DFT results

Calculations on NH3 adsorbed on the Al-terminated Ni2Al3(10-11) surface with rev-vdW-DF2 yield a zero-point energy change on adsorption of 0.1 eV, a net Bader charge on the adsorbate of -0.08 e, a work function change on adsorption (one adsorbate per 1.21 nm²) of -0.60 eV and a highest harmonic wavenumber of the adsorbate of 3408 cm-1.